We ran rev-vdW-DF2 on the ZrSe2 monolayer supported on a polar α-In2Se3-like Ga2Se3 monolayer (1×1-on-1×1 interface, polar layer strained to the common lattice, its dipole oriented away from the ZrSe2 adjoining its hexacoordinate side) (remark: not checked against measurements) and found that its electrostatic potential step (vacuum above minus below) is -1.118 V.